* Ag8LaTe6 (space group R-3): DFT (PBEsol) incompressibility 33 GPa
* RaS2 (space group C2/c): DFT (PBEsol) incompressibility 36 GPa
* AlV2N (space group P63/mmc): DFT (PBEsol) incompressibility 190 GPa
* CrRu5 (space group Cm): r2SCAN meta-GGA incompressibility 327 GPa
* Al4Ni2PtCo (space group P4mm): DFT (PBEsol) incompressibility 183 GPa
* HfGa2CdO6 (space group P-3m1): DFT (PBEsol) incompressibility 177 GPa
* CsRbKCdF5 (space group Imm2): r2SCAN meta-GGA incompressibility 38 GPa
* Ru6TaHf5 (space group Immm): PET-MAD-S 1.6 (machine-learned potential) incompressibility 155 GPa
* GaAlLi2SeTe3 (space group P1): DFT (PBEsol) incompressibility 32 GPa
* Cu2CdO4 (space group Fd-3m): SevenNet-l3i5 (machine-learned potential) incompressibility 139 GPa
* PtNi3Si4Ge4 (space group I4/mmm): DFT (PBEsol) incompressibility 141 GPa
* Ni3Mg (space group P-4m2): HSE06 hybrid DFT incompressibility 144 GPa
* CrBa2O3F (space group P4/nmm): DFT (PBEsol) incompressibility 96 GPa
* Co2CaSiGe (space group I4mm): PET-OMat-S (machine-learned potential) incompressibility 100 GPa
* Al3Zn4 (space group P63/m): SevenNet-l3i5 (machine-learned potential) incompressibility 71 GPa
* AgW6 (space group C2/m): PET-OMat-S (machine-learned potential) incompressibility 262 GPa